La6Sn3O2 (I4/mmm), (101) surface, ending in La over O | r2SCAN meta-GGA | surface formation energy 0.82 J/m^2
silver zinc fluoride Ag2Zn3F8 (C2/m, No. 12), Al_Zn, at (0, 0, 0) on Wyckoff site 2a, growth optimized to form this defect | r2SCAN with HSE06 band edges | energy of formation for net charge +1 with the electron chemical potential at the VBM -1.16 eV | energy of formation for net charge 0 with the electron chemical potential at the VBM 2.32 eV
Cs2GeCl6 (Fm-3m, No. 225), As_Ge, optimal growth conditions for forming the defect | r2SCAN+rVV10 with HSE06 band edges | formation energy (EF = Eg/2) 0.73 eV
BiAl0.5Fe0.5O3 (R3c, No. 161), random substitutional alloy | r2SCAN+U | site-averaged size of the atomic-sphere spin moment on iron 3.90 μ_B | site-averaged size of the atomic-sphere spin moment on oxygen 0.06 μ_B